{"formula": "tetragonal CsO2", "case": "(001) facet, thickness t = 17.9 Å", "xc": "r2SCAN", "electronic density of states near the Fermi level (within about 0.2 eV) [states/eV per atom]": 2.381}
{"formula": "Cu2CdSnSe2Te2", "sg": "Fmm2", "case": "Ag substituting for Cu, 1 in 8", "xc": "PBEsol", "energy of substitution [eV]": 0.12}